r2SCAN+rVV10 gives a C atom (in a molecule with no bond to the surface; bonded to 3 H and N; C-N 1.44 Å; one of 8 alike) of intact adsorbed Ta(NMe2)5 on bare, unpassivated (110) NiAl (coverage = 1.08/nm2) a distance from C to its nearest bonded H neighbour of 1.09 angstrom, a longest C-H bond distance of 1.11 angstrom and a z − z(top heavy atom of the adsorbate-free surface) of 3.4 angstrom.
DFT-r2SCAN gives a Ga atom (bonded to 4 O; 3.05 Å from the defect) at an O vacancy with one H 3.2 Å away (charge -1; as H on metal; the missing O was bonded to 3 Ga; the metals nearest to the vacant site are Ga at 1.6 Å, In at 1.8 Å, Ga at 2.1 Å, Ga at 3.1 Å and Ga at 3.4 Å) in indium gallium oxide (amorphous, 1 In per 5 Ga) (remark: not checked against measurements; a learned potential made the glass; metals trap two of the electrons, and in HSE06 such forms are almost never as stable as charge +1; without the cell's charged background, about 0.2 eV higher per unit of positive charge; with the core hole its sign may differ) an initial-state Ga 1s core-level shift (CLS) from the mean Ga binding energy in the defect-free film of 0.30 eV and an initial-state Ga 1s core-level binding energy shift relative to the same atom in the defect-free structure of 0.10 eV.
vdW-DF2 gives TiI4 adsorbed on TiN(111), with a full layer of NH in the places of the next N (coverage 1.08 per nm², intact) (remark: not checked against measurements; an idealized termination) an energy of adsorption, negative when adsorption is favorable of -1.12 eV.
r2SCAN+rVV10//rev-vdW-DF2 gives splitting of RuCl₂(CO)₃* into RuCl₂(CO)₂* and CO* on the (0001) face of ruthenium with preadsorbed silicon at 11.8 × 10¹⁴ cm⁻² (simulation cell of 1.02 nm² in the surface plane) (remark: the same calculation in rev-vdW-DF2 missed its lab check on clean surfaces' barriers; the surface itself rearranges; an adsorbed state may be short-lived; it may split as it lands; the layer has a lower arrangement that the search missed; the barrier may be too high, as the path starts above the reactants' lowest state; the layer rearranges into a lower form than its reference) a reaction barrier measured from the adsorbed reactant of 1.15 eV.
DD-PBE0 on HSE06 geometries gives a substitutional Ta impurity at the Si site in 4H-CSi (4H polytype, q = -1, S = 1, Si(k) site, ≈C_3v) an integrated spin density summed over all C sites of 0.47 electrons, an integrated spin density summed over all Si sites of 0.54 electrons and an integrated spin density summed over all Ta sites of 0.99 electrons.
DD-PBE0 on HSE06 geometries predicts that a substitutional Y impurity at the Hf site in HfO₂ (Pca2₁) (charge 0, spin 1/2, about C1 symmetry, nucleus: Hf with 7 O at 2.02 to 2.22 Å, 2.2 Å from the atom with the most spin) (remark: a lower, rearranged state exists; the defect's images may have set the spin's place; the electron may be partly the host's own; the isotropic part lacks core polarization) has an A_iso(¹⁷⁷Hf) of -21.6 MHz and an axial part (A∥ − A_iso)/2 of the ¹⁷⁷Hf hyperfine tensor of -0.73 MHz.
transition-state theory with Eckart tunneling on CCSD(T)//ωB97X-D3(BJ) gives the abstraction reaction Si(CH₃)₄ + H → Si(CH₂)(CH₃)₃ + H₂ in the gas phase (remark: this method's rates of abstraction were about tenfold off measurements) a log₁₀ of the rate coefficient in cm³ molecule⁻¹ s⁻¹ at 100 °C in the high-pressure limit of -14.9, a log₁₀ of the rate coefficient in cm³ molecule⁻¹ s⁻¹ at 200 °C in the high-pressure limit of -13.9, a log₁₀ of the rate coefficient in cm³ molecule⁻¹ s⁻¹ at 300 °C in the high-pressure limit of -13.2 and a log₁₀ of the rate coefficient in cm³ molecule⁻¹ s⁻¹ at 400 °C in the high-pressure limit of -12.6.
DFT-r2SCAN predicts that an In atom (bonded to 5 O; 3.93 Å from the defect) at interstitial H (charge -1; as a hydroxyl; nearest metals Zn at 2.3 Å, Zn at 2.4 Å, Zn at 2.5 Å, Zn at 2.6 Å and In at 2.8 Å) in In-Ga-Zn oxide (amorphous, 2:1:3 metal atomic ratio) (remark: not checked against measurements; a learned potential made the glass; metals trap two of the electrons, and in HSE06 such forms are almost never as stable as charge +1; includes a lasting rearrangement of the glass; without the cell's charged background, about 0.2 eV higher per unit of positive charge; with the core hole its sign may differ) has an initial-state In 1s core-level shift (CLS) from the mean In binding energy in the defect-free film of 0.29 eV and an initial-state In 1s core-level binding energy shift relative to the same atom in the defect-free structure of 0.40 eV.
r2SCAN ΔSCF on r2SCAN+rVV10 geometries gives a Ga atom (bonded to 3 C, and to N of the surface) of intact adsorbed GaMe3 on a-Si₃N₄ with 4.3 F/nm² and 4.3 NH/nm² (coverage = 0.86/nm2) (remark: its lab check passed, but had no case like this; one small patch, and a learned potential made the glass; the surface is metastable, as it has a lower form; its calibration, in a metal, may not carry over) a Ga 2p3/2 core-level binding energy (CLBE, from the surface's pre-adsorption vacuum level, aligned to one measured peak) of 1120.94 eV.
ωB97M-V//ωB97X-D3(BJ) predicts that the reaction of AlCl₃ with Si₂Cl₆ to form Al(SiCl₃)Cl₂ and SiCl₄ in the gas phase (remark: not checked against measurements) has a H(products) − H(reactants) at 298 K of 54.8 kJ/mol, a Gibbs free energy of reaction at 100 °C and 1 bar of 51.2 kJ/mol, a Gibbs free energy of reaction at 200 °C and 1 bar of 50.2 kJ/mol, a Gibbs free energy of reaction at 300 °C and 1 bar of 49.2 kJ/mol and a Gibbs free energy of reaction at 400 °C and 1 bar of 48.2 kJ/mol.
r2SCAN+rVV10//rev-vdW-DF2 predicts that CH₃ adsorbed on Ir(100) (simulation cell of 1.19 nm² in the surface plane) (remark: a forced packing, past saturation) has a mean adsorption energy (per adsorbate, negative for favorable adsorption) at a surface density of 10.9 nm⁻² of -1.90 eV and a mean adsorption energy (per adsorbate, negative for favorable adsorption) at a surface density of 11.8 nm⁻² of -1.71 eV.
rev-vdW-DF2 gives the band of the bend of OH bonded to La (one mode per cell) at the reacting site before the step La-O-H* + Hf(NMe2)4 → La-O-Hf(NMe2)3* + HNMe2 (earlier: LaCp3 binds at O-H and loses Cp as CpH, then H2O replaces the grafted group's Cp with OH, releasing CpH (twice)) on α-cristobalite SiO₂(101) with a single-silanol density of 4.9 nm⁻² (lateral cell size 1.6 nm²) (remark: not checked against measurements; other bonds also changed, which the equation doesn't show; less sure, as it couples to atoms that were held) an absolute IR intensity A per cell (E-field perpendicular to the surface) of 7.2 km/mol.